Computed values

* zinc-blende ZnS(110) with as many H2S as top-layer Zn, one in three dissociated to SH and H, C atom (in C2H6In; bonded to 3 H and In; one of 2 alike) of the adsorbed product of the step S-H* + InMe3 → S-InMe2* + CH4, adsorbate coverage of 0.82 per nm²: r2SCAN+rVV10 (remark: the surface is metastable, as it has a lower form; the product may have lower forms) C–H bond length 1.09 Å, C–In bond length 2.15 Å, vertical distance above the highest heavy atom of the adsorbate-free surface 2.5 Å
* bare Pd(111), C atom (bonded to H and 2 C, and to Pd of the surface) of intact adsorbed Ru(EtCp)2, coverage 0.95 per nm²: r2SCAN+rVV10 (remark: partly dissociated, with a bond stretched by over 18%) C–H bond length 1.09 Å, d_min(C–C) 1.47 Å, largest bonded C–C distance 1.48 Å, carbon–palladium bond distance to the surface 2.07 Å, vertical distance above the highest heavy atom of the adsorbate-free surface 2.1 Å
* bare W(110) surface, C atom (bonded to H and 2 C, and to 3 W of the surface) of intact adsorbed Pt(MeCp)Me3, adsorbate coverage of 0.88 per nm²: r2SCAN+rVV10 (remark: partly dissociated, with a bond stretched by over 18%; at best metastable, as a reacted form is lower) C–H bond length 1.11 Å, d_min(C–C) 1.49 Å, largest bonded C–C distance 1.55 Å, length of the shortest bond from carbon to surface tungsten 2.36 Å, max. C-W bond length (adsorbate-substrate) 2.53 Å, vertical distance above the highest heavy atom of the adsorbate-free surface 1.8 Å
* CuAu-I ordered InGaAs2 (P-4m2), C on As's site next to interstitial H, In and Ga in alternate (001) planes (the real alloy is mostly random), charge 0, Cs symmetry: RPBE at r2SCAN's lattice (remark: the structure may be metastable in r2SCAN) bond length r(C–H) at the defect centre (64-site cell, one-point Brillouin-zone sampling) 1.111 Å
* bare cubic TaN(100), distorted, C atom (bonded to 2 H, C and Ga; one of 2 alike) of intact adsorbed GaEt3, coverage 0.65 per nm²: r2SCAN+rVV10 (remark: the thin slab distorts; the surface is metastable, as it has a lower form) C–H bond length 1.09 Å, carbon–carbon bond length 1.53 Å, C–Ga bond length 1.98 Å, vertical distance above the highest heavy atom of the adsorbate-free surface 3.2 Å
* Ru(0001), with a full layer of H in fcc hollows, C atom (bonded to 3 H and C; one of 2 alike) of intact adsorbed SiH3(NEt2), coverage 0.99 per nm²: r2SCAN+rVV10 C–H bond length 1.09 Å, carbon–carbon bond length 1.52 Å, vertical distance above the highest heavy atom of the adsorbate-free surface 3.8 Å
* fluorinated wurtzite ZnO(10-10) with 11.9 F per nm², C atom (bonded to 3 H and N; one of 2 alike) of intact adsorbed SiMe3(NMe2), adsorbate coverage of 0.75 per nm²: r2SCAN+rVV10 (remark: the surface is metastable, as it has a lower form; a bond of the surface opens) C–H bond length 1.09 Å, C–N bond length 1.49 Å, vertical distance above the highest heavy atom of the adsorbate-free surface 2.0 Å
* clean anatase TiO2(101) surface, C atom (bonded to 3 H and O) of intact adsorbed SiMe3(OMe), adsorbate coverage of 0.86 per nm²: r2SCAN+rVV10 C–H bond length 1.09 Å, C–O bond length 1.45 Å, vertical distance above the highest heavy atom of the adsorbate-free surface 2.0 Å
* cubic diamond (carbon), defect pair of a C self-interstitial and an interstitial H atom, charge state 0, Cs symmetry: HSE06 at r2SCAN's lattice bond length r(C–H) in the defect centre 1.014 Å
* AlN(10-10) surface with every topmost Al capped by one NH2 and every topmost N by one H, C atom (bonded to 3 H and In; one of 3 alike) of intact adsorbed InMe3, adsorbate coverage of 1.08 per nm²: r2SCAN+rVV10 C–H bond length 1.09 Å, C–In bond length 2.20 Å, vertical distance above the highest heavy atom of the adsorbate-free surface 1.9 Å
* bare Ta(110) surface, C atom (in C5H5Ru; bonded to H, 2 C and Ru; one of 5 alike) of the adsorbed product of the step RuCp2 → Ru(C5H5)* + C5H5*, adsorbate coverage of 0.81 per nm²: r2SCAN+rVV10 (remark: the product may have lower forms) C–H bond length 1.08 Å, d_min(C–C) 1.42 Å, largest bonded C–C distance 1.43 Å, C–Ru bond length 2.31 Å, vertical distance above the highest heavy atom of the adsorbate-free surface 3.8 Å
* hydroxylated monoclinic ZrO2(-111) surface (4.5 bridging OH/nm²), C atom (bonded to H, 2 C and Ru, and to Zr of the surface) of intact adsorbed Ru(EtCp)2, adsorbate coverage of 0.75 per nm²: r2SCAN+rVV10 C–H bond length 1.08 Å, d_min(C–C) 1.43 Å, largest bonded C–C distance 1.44 Å, C–Ru bond length 2.17 Å, carbon–zirconium bond distance to the surface 2.89 Å, vertical distance above the highest heavy atom of the adsorbate-free surface 1.2 Å